DFT results

The (001) facet of Zr₂O (space group Pnnm, no. 58) was studied in r2SCAN, where its surface energy equals 1.83 J/m².
Within r2SCAN, the (120) facet of Cr₇Rb₆Te₁₀ (space group Amm2, no. 38) is found to have a surface energy of 0.23 J/m².
The (331) facet of Pd₆HfSc (space group Fm3̄m, no. 225) was studied in r2SCAN, where its surface energy equals 2.03 J/m².
The (110) facet of MoNb₂Se (space group P4₂/nbc, no. 133) was studied in r2SCAN, where its surface energy equals 0.58 J/m².
The (110) facet of Al₂HgSiAs₄ (space group I4̄2m, no. 121) was studied in r2SCAN, where its surface energy equals 0.69 J/m².
Within r2SCAN, the (101̄0) facet of FeMnMo₆V₂ (space group R3m, no. 160) is found to have a surface energy of 2.89 J/m².
Within r2SCAN, the (001) facet of AlGaTc₂Si₂ (space group C2, no. 5) (remark: may be polar) is found to have a surface energy of 2.04 J/m².
The (230) surface of Na2CuVO4 (space group Pmn21) was studied in r2SCAN, where its surface energy equals 0.40 J/m².
The (331) surface of ScHfPt6 (space group Fm-3m) was studied in r2SCAN, where its surface energy equals 2.34 J/m².
Within r2SCAN, the (001) facet of BeMn₄B₃ (space group Imm2, no. 44) is found to have a surface energy of 2.15 J/m².
Within r2SCAN, the (100) facet of Sn₄Mn₄La₃Sr (space group Pm, no. 6) is found to have a surface energy of 1.00 J/m².
Within r2SCAN, the (202̄1) facet of In₂PtSr₂As₃ (space group P6̄m2, no. 187) is found to have a surface energy of 0.79 J/m².
Within r2SCAN+rVV10, the (0001) surface of K2NaMoO3F3 (space group R3) is found to have a surface energy of 0.64 J/m².
Within r2SCAN, the (312) facet of Ga₃Co₂Mn₅V₂ (space group Immm, no. 71) is found to have a surface energy of 1.79 J/m².
The (111) facet of Pd₂Zr₄N (space group Fd3̄m, no. 227) was studied in r2SCAN, where its surface energy equals 2.00 J/m².
The (01-11) surface of Ca3BiTe2 (space group P-3m1) was studied in r2SCAN+rVV10, where its surface energy equals 0.51 J/m².
Within r2SCAN, the (211̄) facet of Os₄Re₄Ge₁₃ (space group C2/c, no. 15) is found to have a surface energy of 1.69 J/m².
Within r2SCAN+rVV10, the (0001) facet of Ta₄GeC₃ (space group P6₃/mmc, no. 194) is found to have a surface energy of 2.13 J/m².
The (311) facet of lead polonide (PbPo) (space group Fm3̄m, no. 225) was studied in r2SCAN+rVV10, where its surface energy equals 0.44 J/m².
The (120) facet of lithium tetraselenophosphate (Li₃PSe₄) (space group Pmn2₁, no. 31) was studied in r2SCAN+rVV10, where its surface energy equals 0.32 J/m².
The (100) facet of Zr₂GeN₄ (space group Fd3̄m, no. 227) was studied in r2SCAN, where its surface energy equals 1.40 J/m².
The (010) facet of FeMnGe₂ (space group P2₁, no. 4) was studied in r2SCAN, where its surface energy equals 0.99 J/m².
The (211) facet of iron ditelluride (FeTe₂) (space group Pa3̄, no. 205) was studied in r2SCAN+rVV10, where its surface energy equals 0.62 J/m².
Within r2SCAN, the (110) surface of Cu6ZnAl (space group Fm-3m) is found to have a surface energy of 1.72 J/m².